Calculated properties

KLi2BAs2 (I4/mmm) by r2SCAN -> ΔH_f -0.5 eV atom⁻¹
CoPd2Be3 (P4/mmm) by r2SCAN -> ΔH_f -0.5 eV atom⁻¹